cubic TiN in Fm-3m, #225, close-packed A-type step (square microfacet) on the Ti-terminated (111) surface, step one layer high on vicinal (112) (terraces 6.9 Å), unreconstructed, termination second lowest in PBEsol energy at midway chemical potentials, lowest-coordinated atom Ti with 3 neighbours, 0.33 more N atoms per period than bulk and terraces
functional: RPBE on rescaled PBEsol geometries
remark: such dipoles came out smaller than the few measured ones
step dipole per period along the edge (positive values lower the work function): 0.450 D

hexagonal Co in P63/mmc, #194, A-B-A-B sequence of close-packed steps on the (0001)-oriented surface, unreconstructed monolayer-high steps modeled by a (0 1 -1 10) vicinal slab with 10.6 Å terraces, mean value for the two steps that alternate
functional: GGA-PBEsol
remark: such dipoles came out smaller than the few measured ones
step dipole per period along the edge (positive values lower the work function): 0.191 D